Simulation summary

## cubic GeTe(100) covered by tetragonal TeO2(101)
r²SCAN+rVV10 results
W_sep: 0.416 J m-2
d_min (film–substrate): 1.93 angstrom
interfacial dipole: -0.519 eV

## Pm-3m CoGa(110) on Fm-3m LiF(100)
r²SCAN+rVV10 results
remark: this method failed a lab check: work of separation
W_sep: 0.313 J m-2

## GaAs0.5625Sb0.4375/AlAs on GaAs(001)
HSE06+SOC results
conduction band step from GaAs0.5625Sb0.4375 to AlAs: -0.0893 eV
valence band step from AlAs to GaAs0.5625Sb0.4375: 1.20 eV
theoretical band gap of GaAs0.5625Sb0.4375: 0.866 eV
theoretical band gap of AlAs: 1.97 eV

## Pca21 ZrO2(100) on P-1 HfZrO4(001) [baddeleyite (001)]
r²SCAN+rVV10 results
W_sep: 3.47 J m-2
d_min (film–substrate): 2.15 angstrom
interfacial dipole: 0.125 eV